DFT results

Within HSE06 hybrid DFT, a (0001)-oriented Rh2Cu2Zn3 surface (R-3m) (18.1 Å thin film) is found to have a DOS within ~0.2 eV of E_F of 0.334 states/eV per atom. LaYIrGa (Amm2) was studied in HISS, where its DOS within ~0.2 eV of E_F equals 0.604 states/eV per atom and its average Fermi velocity equals 4.311 10⁵ m/s. A (0001) slab of Ti4In3 (~12 Å thick ({0001} of the parent hexagonal lattice), outermost In replaced by Zn) was studied in r2SCAN meta-GGA, where its DOS within ~0.2 eV of E_F equals 0.972 states/eV per atom. Within HSE06 hybrid DFT, the (001) surface of TiTa2Nb6 (C2/m) (5.0 Å film) is found to have a DOS within ~0.2 eV of E_F of 0.904 states/eV per atom. The (11-20) surface of Mo2C (R-3m) (5.9 Å film) was studied in HSE06 hybrid DFT, where its DOS within ~0.2 eV of E_F equals 0.475 states/eV per atom. Within DFT (PBEsol), a (001)-oriented Hf2Pt3 surface (I4/mmm) (7.3 Å thin film) (remark: doubtful) is found to have a DOS within ~0.2 eV of E_F of 0.852 states/eV per atom. The (10-10) surface of YNi4GaAl2 (R-3m) (4.6 Å film) was studied in r2SCAN+rVV10, where its DOS within ~0.2 eV of E_F equals 0.604 states/eV per atom. A (001) slab of TaNb2 (ca. 10 Å thick, outermost niobium exchanged for hafnium) was studied in HSE12 (remark: doubtful), where its DOS within ~0.2 eV of E_F equals 0.980 states/eV per atom. a (100)-oriented ScPd2In7 surface (I4/mmm) (9.0 Å thin film) was studied in DFT-LDA (remark: doubtful), where its DOS within ~0.2 eV of E_F equals 0.632 states/eV per atom. A (0001) film of MgFe6Ge4 (about 13 Å thick (on the ordered crystal's own axes), with Si for the outermost Ge) was studied in HSE06 hybrid DFT, where its DOS within ~0.2 eV of E_F equals 0.302 states/eV per atom, its spin polarization near the Fermi level equals -24.96 % and its max. atomic spin moment m_s equals 3.039 Bohr magnetons. a (100)-oriented MgPtIn surface (I4mm) (12.1 Å thin film) was studied in DFT (PBEsol), where its DOS within ~0.2 eV of E_F equals 0.293 states/eV per atom. Within DFT-LDA, a (111)-oriented Mg3Ga surface (Pm-3m) (10.0 Å thin film) (remark: doubtful) is found to have a DOS within ~0.2 eV of E_F of 0.333 states/eV per atom. Within r2SCAN meta-GGA, a (001) film of Pd4Au5 (about 12 Å thick ({100} on the underlying cubic axes), with Ag for the outermost Au) is found to have a DOS within ~0.2 eV of E_F of 0.589 states/eV per atom. Within r2SCAN meta-GGA, a (10-10)-oriented Co3Pd surface (P63/mmc) (8.9 Å thin film) is found to have a DOS within ~0.2 eV of E_F of 0.602 states/eV per atom, a spin polarization near the Fermi level of -62.20 % and a max. atomic spin moment m_s of 2.135 Bohr magnetons. Within DFT (PBEsol), a (100)-oriented USbS surface (P4/nmm) (8.0 Å thin film) is found to have a DOS within ~0.2 eV of E_F of 1.989 states/eV per atom, a spin polarization near the Fermi level of 77.28 % and a max. atomic spin moment m_s of 1.975 Bohr magnetons. A (100) slab of Sc2Al3Ge2 (film thickness ~10 Å, plane indexed on the ordered lattice) was studied in WC, where its DOS within ~0.2 eV of E_F equals 0.566 states/eV per atom. Within r2SCAN+D3(BJ), the (100) surface of HfGe2BiO8 (I-4m2) (3.4 Å film) is found to have a DOS within ~0.2 eV of E_F of 0.138 states/eV per atom. Within HSE06 hybrid DFT, a (110)-oriented HfMoSi4 surface (P4/mmm) (9.1 Å thin film) is found to have a DOS within ~0.2 eV of E_F of 0.335 states/eV per atom. a (010)-oriented Ru3CoNi2 surface (Cm) (5.2 Å thin film) was studied in r2SCAN meta-GGA, where its DOS within ~0.2 eV of E_F equals 1.198 states/eV per atom, its spin polarization near the Fermi level equals -11.89 % and its max. atomic spin moment m_s equals 1.978 Bohr magnetons. a (110)-oriented Pd8ZnIn2 surface (C2/m) (7.8 Å thin film) was studied in HSE06 hybrid DFT, where its DOS within ~0.2 eV of E_F equals 0.291 states/eV per atom. a (10-10)-oriented Ca2PdAl3 surface (P63/mmc) (14.5 Å thin film) was studied in HSE03 (remark: doubtful), where its DOS within ~0.2 eV of E_F equals 0.330 states/eV per atom. a (110)-oriented CuInSn surface (F-43m) (8.9 Å thin film) was studied in r2SCAN meta-GGA (remark: doubtful), where its DOS within ~0.2 eV of E_F equals 0.294 states/eV per atom. Within DFT (PBEsol), Au2GaSn2 (Cmc21) is found to have a DOS within ~0.2 eV of E_F of 0.251 states/eV per atom, an arithmetic mean of the Voigt and Reuss shear moduli of 18.84 GPa, a Hill-averaged Young's modulus of 51.93 GPa, a Voigt-Reuss-Hill Poisson ratio ν_VRH of 0.379, a longitudinal sound velocity v_l (polycrystalline) of 3.128 km/s and a transverse wave speed c_T in a polycrystalline solid of 1.383 km/s. a (010)-oriented CaLaNiCu surface (Amm2) (7.9 Å thin film) was studied in HSEsol, where its DOS within ~0.2 eV of E_F equals 0.719 states/eV per atom. TiV6Mn2 (C2/m) was studied in DFT-LDA, where its DOS within ~0.2 eV of E_F equals 1.014 states/eV per atom. Within DFT-LDA, a (111) slab of VRu3 (around 9 Å in thickness) is found to have a DOS within ~0.2 eV of E_F of 1.024 states/eV per atom. TbPo (Fm-3m) was studied in DFT-LDA, where its DOS within ~0.2 eV of E_F equals 6.004 states/eV per atom, its average Fermi velocity equals 0.852 10⁵ m/s, its spin polarization near the Fermi level equals -83.42 % and its max. atomic spin moment m_s equals 6.529 Bohr magnetons. Within rVV10, an isolated sheet of V3Te2 (I4/mmm) (1L nanosheet) is found to have a DOS within ~0.2 eV of E_F of 0.764 states/eV per atom. Within HSE06 hybrid DFT, a (110)-oriented Ta8Nb3 surface (C2/m) (8.9 Å thin film) is found to have a DOS within ~0.2 eV of E_F of 0.870 states/eV per atom. Within DFT (PBEsol), Ti3Ni5 (P4/mmm) is found to have a DOS within ~0.2 eV of E_F of 0.633 states/eV per atom, an arithmetic mean of the Voigt and Reuss shear moduli of 55.05 GPa, a Hill-averaged Young's modulus of 150.5 GPa, an elastic modulus C11 of 224.8 GPa, an elastic modulus C12 of 201.1 GPa and an elastic modulus C13 of 133.3 GPa. The (110) surface of Mg4Pd5Au (P4/mmm) (9.1 Å film) was studied in SG4 (remark: doubtful), where its DOS within ~0.2 eV of E_F equals 0.377 states/eV per atom. Within SOGGA, Mn2FeNi (I-4m2) (remark: doubtful) is found to have a DOS within ~0.2 eV of E_F of 0.860 states/eV per atom, an average Fermi velocity of 2.864 10⁵ m/s, a spin polarization near the Fermi level of 2.72 % and a max. atomic spin moment m_s of 2.080 Bohr magnetons.